Simulation summary

amorphous Al2O3 on amorphous In3GaZn2O8, O atom (bonded to 1 Zn at 1.98 Å and 3 In at 2.11 to 2.34 Å; 4.7 Å from the defect's centre; 2.4 Å into the amorphous In3GaZn2O8 from the interface) at an O vacancy (charge 0; 5.2 Å into the amorphous In3GaZn2O8 from the interface) in a stack by HSE06 ΔSCF (remark: atoms' shifts narrowly missed their lab check; one small model of the interface) => O 1s binding energy shift with respect to the same atom without the defect 0.39 eV
a-SiO2 on a-InGaZnO4, O atom (bonded to 1 H at 0.99 Å, 2 Zn at 2.00 to 2.09 Å and 1 In at 2.21 Å; bonded to the added H; 3.4 Å into the amorphous InGaZnO4 from the interface) at interstitial H (charge +1; 2.5 Å into the amorphous InGaZnO4 from the interface) in a stack by r2SCAN ΔSCF on HSE06 geometries (remark: atoms' shifts narrowly missed their lab check; one small model of the interface) => O 1s binding energy shift relative to the average inside the defect-free amorphous InGaZnO4 1.67 eV
a-InGaZnO (In:Ga:Zn = 5:1:3), O atom (neighbours Ga at 1.82 Å (which has 4 O), Zn at 1.99 Å (4 O), In at 2.10 Å (5 O); 2.57 Å from the defect) at an O vacancy (charge +2; the missing O was bonded to 2 In and 1 Ga; nearest metals In at 1.4 Å, In at 2.5 Å, Zn at 2.9 Å, Ga at 3.0 Å and Zn at 3.3 Å) by HSE06 ΔSCF on r2SCAN geometries (remark: not checked against measurements; a learned potential made the glass; includes a lasting rearrangement of the glass; without the cell's charged background, about 0.2 eV higher per unit of positive charge) => core-electron binding energy shift ΔCEBE of O 1s from the O mean in the defect-free film 0.18 eV
amorphous oxide of In and Zn in the atomic ratio 1:2, O atom (of a hydroxyl; neighbours Zn at 1.99 Å (which has 4 O), Zn at 2.14 Å (5 O), In at 2.39 Å (6 O); H at 0.975 Å; 0.97 Å from the defect) at interstitial H (charge -1; as a hydroxyl; nearest metals Zn at 2.4 Å, In at 2.5 Å, Zn at 2.6 Å, In at 2.7 Å and Zn at 2.7 Å) by HSE06 ΔSCF on r2SCAN geometries (remark: a learned potential made the glass; it may ionize in a larger cell; metals trap two of the electrons, and in HSE06 such forms are almost never as stable as charge +1; without the cell's charged background, about 0.2 eV higher per unit of positive charge) => core-electron binding energy shift ΔCEBE of O 1s from the O mean in the defect-free film 1.39 eV
amorphous oxide of In and Zn in the atomic ratio 5:1, O atom (of a hydroxyl; neighbours In at 2.12 Å (which has 5 O), In at 2.21 Å (6 O); H at 0.993 Å; 0.99 Å from the defect) at interstitial H (charge +1; as a hydroxyl; nearest metals In at 2.6 Å, In at 2.7 Å, In at 2.8 Å, In at 2.9 Å and In at 3.1 Å) by LAK ΔSCF on r2SCAN geometries (remark: a learned potential made the glass; without the cell's charged background, about 0.2 eV higher per unit of positive charge) => core-electron binding energy shift ΔCEBE of O 1s from the O mean in the defect-free film 1.40 eV
amorphous oxide of In and Ga in the atomic ratio 1:5, O atom (of a hydroxyl; neighbours Ga at 1.88 Å (which has 3 O), Ga at 1.90 Å (4 O); H at 1.013 Å; 1.01 Å from the defect) at an O vacancy holding two H (charge +2; as one H on metal and a hydroxyl; the missing O was bonded to 1 In and 2 Ga; nearest metals Ga at 1.8 Å, Ga at 1.9 Å, In at 2.5 Å, Ga at 3.2 Å and Ga at 3.6 Å) by HSE06 ΔSCF on r2SCAN geometries (remark: a learned potential made the glass; without the cell's charged background, about 0.2 eV higher per unit of positive charge) => core-electron binding energy shift ΔCEBE of O 1s from the O mean in the defect-free film 1.55 eV
hydroxylated α-Al2O3(0001) surface with 15.3 bridging OH groups per nm², O atom (in C3H8AlO2; bonded to C and Al; accepting an H bond from O) of the adsorbed product of the step O-AlMe(OiPr)* + H2O → O-Al(OH)(OiPr)* + CH4 (earlier: AlMe2(OiPr) monomer binds at O-H and loses Me as CH4), coverage 0.73 per nm² by r2SCAN ΔSCF on r2SCAN+rVV10 geometries (remark: its lab check passed, but had no case like this; the product may have lower forms) => O 1s relative binding energy (substrate line set to zero) 0.50 eV, ΔBE_initial(O 1s) vs. substrate peak 0.11 eV, final-state term of ΔEB(O 1s) relative to the substrate peak 0.39 eV
amorphous oxide of In and Ga in the atomic ratio 3:1, random atom, defect-free by LAK ΔSCF on r2SCAN geometries (remark: not checked against measurements; a learned potential made the glass) => site-averaged O 1s CLS in 3-fold indium coordination (11 sites, site BE minus mean O BE in the defect-free film) -0.29 eV, ΔBE(O 1s) vs. the defect-free film's O mean, avg. of the 16 sites bonded to 3 In + 1 Ga 0.32 eV, site-averaged O 1s CLS in 4-fold indium coordination (11 sites, site BE minus mean O BE in the defect-free film) 0.07 eV, ΔBE(O 1s) vs. the defect-free film's O mean, avg. of the 8 sites bonded to 1 In + 2 Ga 0.04 eV
Si(001)–Si4O5N2 interface, O atom (bonded to 2 Si at 1.62 to 1.64 Å with an angle of 167°; 5.4 Å from the defect's centre; 0.5 Å into the amorphous Si4O5N2 from the interface) at an N vacancy (charge 0; spin moment 1 μB; 1.6 Å into the amorphous Si4O5N2 from the interface) in a stack by r2SCAN ΔSCF on HSE06 geometries (remark: atoms' shifts narrowly missed their lab check; one small model of the interface; the mean of any spin-split line; the carrier is trapped on other atoms nearby) => O 1s binding energy shift with respect to the same atom without the defect -0.05 eV
amorphous Ga-Zn oxide (Ga:Zn = 5:1), O atom (neighbours Ga at 1.86 Å (which has 5 O), Ga at 1.87 Å (5 O), Ga at 2.06 Å (5 O), Zn at 2.43 Å (5 O)), defect-free, quenched sample 5 by HSE06 ΔSCF on r2SCAN geometries (remark: not checked against measurements; a learned potential made the glass) => core-electron binding energy shift ΔCEBE of O 1s from the O mean in the defect-free film -0.25 eV
a-HfO2 on a-InGa3Zn2O8, O atom (bonded to 1 N at 1.29 Å and 1 In at 2.11 Å with an angle of 114°; bonded to the added N; 0.5 Å into the amorphous InGa3Zn2O8 from the interface) at an O vacancy with added N (charge +4; spin moment 1 μB; at the interface) in a stack by HSE06 ΔSCF (remark: atoms' shifts narrowly missed their lab check; one small model of the interface; the mean of any spin-split line; includes a wider rearrangement of the stack; atoms move off their sites) => O 1s binding energy shift with respect to the same atom without the defect 3.01 eV
pristine (0001) facet of hexagonal-phase La2O3, surface O atom (bonded to H and 3 La; 0.4 Å above the adsorbate-free surface's top heavy atom) beside reacted acetylacetone (enol) (split into C5H7O2 (on La) and H (on O)), coverage 0.83 per nm² by r2SCAN ΔSCF on r2SCAN+rVV10 geometries (remark: its lab check passed, but had no case like this; the substrate's O line converged slowly; other products may be lower; a little less sure, as it converged slowly) => O 1s relative binding energy (substrate line set to zero) 2.67 eV, final-state term of ΔEB(O 1s) relative to the substrate peak 1.34 eV